DFT results

Formula	Case	Functional	Remark	Mean ICOHP of the intact back bonds to La before the modification (surface O bonded to 1 H of the added atoms) [eV]	Mean ICOHP of the intact back bonds to La after the modification (surface O bonded to 1 H of the added atoms) [eV]
HF/hexagonal La2O3(0001) at 3.3 HF nm⁻², from the clean surface	1.20 nm² cell	r2SCAN+rVV10	a rebuilt layer, which a real surface needn't reach; from a provisional projection	-4.56	-2.42